Simulation summary

BaSnZr2O6 in I-42m; DFT (PBEsol) (remark: doubtful); hole conductivity effective mass (directional harmonic mean): 1.226 m0
Ba2ZrSnO6 in Fm-3m, +1.5% uniaxial strain along [111], other dimensions held; DFT (PBE) (remark: doubtful); hole conductivity effective mass (directional harmonic mean): 1.242 m0
ordered Hf0.25Zr0.75S2 in P-4m2; vdW-DF-cx; hole conductivity effective mass (directional harmonic mean): 0.369 m0
Sr3VMnO8 in R3m, +3% biaxial strain in the (0001) plane, other dimensions held; LDA+U; hole conductivity effective mass (directional harmonic mean): 3.522 m0; maximum spin magnetic moment on a single atom: 1.903 μ_B
SrAl2HfO6 in R32, at 16 GPa; r2SCAN meta-GGA (remark: doubtful); hole conductivity effective mass (directional harmonic mean): 1.104 m0
Lu2TaNbO8 in P2, +1.2% biaxial strain in the (010) plane; DFT (PBE); hole conductivity effective mass (directional harmonic mean): 1.839 m0; average in-plane stress (σ_xx + σ_yy)/2 (tensile > 0): 3.517 GPa
AgBeN in P2_1/c; vdW-DF2; hole conductivity effective mass (directional harmonic mean): 0.746 m0
ordered ZnS0.5Se0.5 in Cm; revTPSS; hole conductivity effective mass (directional harmonic mean): 0.375 m0
ordered WSe1.5S0.5, 2D sheet, +2% uniaxial strain along a shortest lattice vector; GFN1-xTB (tight binding); hole conductivity effective mass (directional harmonic mean): 0.762 m0; strain energy: 3.919 meV/atom; 2D uniaxial stress σ (positive in tension): 1.981 N/m
Ca2LuTaO6 in P4/mmm; r²SCAN+D3(BJ) (remark: doubtful); hole conductivity effective mass (directional harmonic mean): 0.843 m0
Pb3SnTe4 in P4/mmm, -2.4% biaxial strain in the (001) plane; DFT (PBE) (remark: doubtful: the gap is so narrow that the bands may be inverted); hole conductivity effective mass (directional harmonic mean): 0.068 m0
KLiHI in P4mm, +3% biaxial strain in the (100) plane, other dimensions held; DFT (PBE) (remark: doubtful); hole conductivity effective mass (directional harmonic mean): 0.718 m0